DFT results

PET-OMat-S (machine-learned potential) predicts that a neutral S vacancy (next to 1 Cd and 3 Zn) in CdZnS2 [P3m1] (36-atom cell, from the pure elements) has an E_form of 3.01 eV.
GGA-PBEsol predicts that a neutral missing Ge atom (v_Ge) (site 4 of 4) in ordered Si0.5Ge0.5 [No. 1] (Si-rich environment, 32 atoms per supercell) has an E_form of 2.88 eV.